Formula; Symmetry; Functional; Result; experimental value
cubic SrZrO₃; -; HSE06; "high-frequency dielectric constant 3.99; refractive index 2.00; birefringence Δn 0.000; sub-bandgap reflectance 0.111; optical polarizability 8.50 Å³ per formula unit"; -
Gd₂Ge₂O₇; C2/m, monoclinic; r2SCAN and HSE06; "high-frequency dielectric constant 3.21; ionic dielectric constant 10.6; refractive index 1.79; birefringence Δn 0.053; sub-bandgap reflectance 0.080; optical polarizability 16.2 Å³ per formula unit"; Gd2Ge2O7 (phase not stated): refractive index 1.922
ZnTa2O6; P42/mnm; HSE06; "high-frequency dielectric constant 4.69; refractive index 2.16; birefringence Δn 0.077; sub-bandgap reflectance 0.135; optical polarizability 13.6 Å³ per formula unit"; -
Ba3In2O5Se; P4/mmm; r²SCAN; "high-frequency dielectric constant 4.78; ionic dielectric constant 27.3; refractive index 2.19; birefringence Δn 0.024; sub-bandgap reflectance 0.139; optical polarizability 27.8 Å³ per formula unit"; -